First-principles data

formula	space group	case	functional	remark	result
ordered W1.5Mo1.5Al	R32	Al-site Ge, 1/8 substitution	HISS	-	average DOS within approximately ±0.4 eV of the Fermi level 0.325 states/eV per atom
ω-tungsten diboride	-	W-site Cd, 1/16 substitution	DFT-PBEsol	-	average DOS within approximately ±0.4 eV of the Fermi level 0.265 states/eV per atom
MgNi2Sb	Fm-3m	-	DFT (LDA)	-	average DOS within approximately ±0.4 eV of the Fermi level 0.457 states/eV per atom
Sr3TiRuO7	I4mm	neutral vacant Sr site (site 1 of 3), 48-atom supercell	EV93	-	average DOS within approximately ±0.4 eV of the Fermi level 0.337 states/eV per atom; spin polarisation near the Fermi level -2.63 %; net spin magnetisation per cell 5.105 μ_B; largest local magnetic moment (spin contribution) 1.320 μ_B
Ba3Sr3Ca	P6_3/m	-	DFT-PBEsol	-	average DOS within approximately ±0.4 eV of the Fermi level 1.510 states/eV per atom; Voigt–Reuss–Hill shear modulus 6.32 GPa; VRH-averaged elastic modulus E 15.87 GPa; C11 19.73 GPa; C12 10.96 GPa; C13 2.42 GPa
Sc3Co2Zn3	P31m	-	r2SCAN+SOC	-	average DOS within approximately ±0.4 eV of the Fermi level 0.777 states/eV per atom
NbTi3O8	C2/m	neutral vacant Ti site (site 2 of 2), 36-atom supercell	DFT-PBEsol	-	average DOS within approximately ±0.4 eV of the Fermi level 0.276 states/eV per atom
TaSnS2Se2	P-3m1	-	revTPSS	-	average DOS within approximately ±0.4 eV of the Fermi level 0.296 states/eV per atom
Ra2CuPoO6	Fm-3m	-	mBEEF	-	average DOS within approximately ±0.4 eV of the Fermi level 0.285 states/eV per atom
ordered Al2.5Ga0.5NAs2	Cm	-	DFT-r2SCAN	-	average DOS within approximately ±0.4 eV of the Fermi level 0.090 states/eV per atom
HfAu2Al	Fm-3m	Pt substituting for Au, 1 in 16	DFT-PBEsol	doubtful	average DOS within approximately ±0.4 eV of the Fermi level 0.276 states/eV per atom
TaW3MoN5	P3m1	N-site O (site 1 of 5), 1/20 substitution	DFT-r2SCAN	-	average DOS within approximately ±0.4 eV of the Fermi level 0.393 states/eV per atom